DFT results

Formula & Space group & System & Functional & Remark & Result & experiment \\
\hline
Ag1 La1 Mg1 & P-62m & - & HSE12 & - & calculated bandgap 0.00 eV & - \\
Hf3 S5 Te3 Zr1 & Pm & neutral missing sulfur atom (site 1 of 5), 24-atom simulation cell, with respect to the elemental phases & vdW-DF2 & doubtful: it includes the strain energy of another functional's geometry & formation energy 4.22 eV & - \\
Cd2Zn4STeSe4 & Cm & - & r²SCAN & - & formation energy -0.76 eV per atom & - \\
HfZrS2Se2 & P2/m & neutral Hf vacancy (next to 2 S and 4 Se), 24-atom cell & LDA & - & calculated largest energy gap near the Fermi level 0.426 eV; calculated HOMO-LUMO energy gap ΔE$_{HL}$ 0.426 eV & - \\
Al1 Cu2 Pt2 & R-3m & gold-on-platinum substitution, 1 of 14 replaced & N12 & doubtful: it includes the strain energy of another functional's geometry & substitution energy 0.31 eV & - \\
Mn4 Ta1 Zn1 & F-43m & - & LDA & - & DOS within ~0.4 eV of E$_{F}$ 1.287 states/eV per atom & - \\
H3 Li1 Mg1 & R-3 & cobalt-on-lithium substitution, 1 of 8 replaced & MGGAC & - & net magnetic moment of the simulation cell (spin only) 2.002 Bohr magnetons; largest local magnetic moment (spin contribution) 1.787 Bohr magnetons & - \\
(110) Ga1 Mo1 O4 surface & I4$_{1}$md & film thickness 9.2 Å & optB88-vdW & doubtful: it includes the strain energy of another functional's geometry & surface energy γ 1.05 J/m² & - \\
(010) Ca2 Ge1 In2 Sr1 surface & Cmcm & film thickness 5.8 Å & HSE06 & - & calculated bandgap 0.00 eV & - \\
Cr2 Nb2 Ti2 V1 & C2/m & - & PBEsol & - & volume 14.6 Å³ per atom & - \\
Bi2 Ir1 Li1 O6 & R3 & antimony-on-bismuth substitution (site 2 of 2), 1 of 6 replaced & r²SCAN & doubtful & substitution energy -0.13 eV & - \\
Tl2PdHgCl6 & C2/m & (100) surface, 10.3 Å film & HSE12s & - & valence band maximum below the vacuum level 7.12 eV & - \\
Pt2CuAl & P4/mmm & - & LDA+SOC & - & DOS within ~0.4 eV of E$_{F}$ 0.217 states/eV per atom & - \\
Mo2 Nb1 Ta4 & Cmmm & - & HSE06 & - & DOS within ~0.4 eV of E$_{F}$ 0.658 states/eV per atom; shear modulus (VRH average) 48.85 GPa; Hill-averaged Young's modulus 136.3 GPa; ω$_{max}$(Γ) of the simulation cell 322.2 cm-1; enthalpy of mixing ΔH$_{mix}$ from the P6/mmm end members Ta$_{4}$Nb$_{3}$ and Ta$_{4}$Mo$_{3}$ -9.082 meV atom⁻¹; Voigt-Reuss-Hill Poisson ratio ν$_{VRH}$ 0.395 & - \\
(010) Al1 As1 Ga1 Sb1 surface & Pmm2 & film thickness 14.6 Å & PBEsol & - & EA 4.31 eV & - \\
(001) Ag3 Au2 Mg2 surface & C2/m & film thickness 12.9 Å & r²SCAN & - & average nearest-neighbor distance ⟨d$_{NN}$⟩ 2.766 angstrom; extent of the slab's atomic coordinates along the surface normal 11.89 angstrom; smallest interatomic separation 2.722 angstrom & - \\
Al1 B2 & P6/mmm & tin-on-aluminum substitution, 1 of 8 replaced & OFR2 & - & DOS within ~0.4 eV of E$_{F}$ 0.149 states/eV per atom & - \\
Ti2AlN & P63/mmc & As substituting for Al, 1 in 8 & HSE06 & - & substitution energy -0.07 eV & - \\
IrRh2Co4 & C2/m & - & HSE06 & - & calculated bandgap 0.00 eV & - \\
ordered W$_{0.5}$Mo$_{0.5}$S$_{2}$ & Pc & - & HSE06+D3 & - & average interlayer distance d 6.266 angstrom & - \\
Cu2 S4 Si1 Zn1 & Pc & indium-on-silicon substitution, 1 of 4 replaced & AM05 & - & calculated largest energy gap near the Fermi level 1.786 eV; calculated HOMO-LUMO energy gap ΔE$_{HL}$ 0.000 eV & undoped Cu2 S4 Si1 Zn1 (phase not stated): optical gap = 3.25 eV (300 K, unpolarized light, optical absorption) \\
Fe3 Pd1 Ti4 & P4/mmm & - & PBEsol+DMFT & - & max. long-lived d moment (PM state) 0.472 Bohr magnetons; largest instantaneous d-shell moment m$_{inst}$ 1.794 Bohr magnetons & - \\
YMn3Al4O12 & Im-3 & Zn substituting for Mn, 1 in 6 & PBEsol & not the ground state; doubtful & calculated largest energy gap near the Fermi level 1.451 eV; calculated HOMO-LUMO energy gap ΔE$_{HL}$ 0.000 eV & - \\
Cl1 Cs1 K2 O1 & P4/mbm & - & SCAN0 & - & volume 29.3 Å³ per atom & - \\
(010) Ca3 Pt4 Si2 surface & C2/m & film thickness 6.4 Å & optB88-vdW & - & workfunction 3.59 eV & - \\
Y3In4 & R-3 & - & HSE06 & - & DOS within ~0.4 eV of E$_{F}$ 0.532 states/eV per atom & - \\
(010) N1 Ti1 Zr1 surface & C2/m & film thickness 4.7 Å & r²SCAN & - & DOS within ~0.2 eV of E$_{F}$ 0.751 states/eV per atom & - \\
La2CuZnSi2 & P-6m2 & neutral Si-on-Cu antisite, 24-atom cell, from the pure elements & r²SCAN+SOC & - & formation energy -0.95 eV & - \\
Pb2HfNbO6 & I4mm & neutral O vacancy (site 2 of 3), 30-atom cell, from the pure elements & r²SCAN & - & formation energy 5.03 eV & - \\
KRb4AuO2Te & P4/mmm & - & PBEsol & - & calculated bandgap 1.31 eV & - \\
Ag4 Cu1 & C2/m & neutral missing silver atom, calculated in a cell of 30 atoms & optB88-vdW & - & DOS within ~0.4 eV of E$_{F}$ 0.277 states/eV per atom & - \\
(11-20) ordered InAs$_{0.2}$Sb$_{0.8}$ surface & R-3m & film thickness 8.4 Å & PBEsol & - & surface energy γ 0.52 J/m² & - \\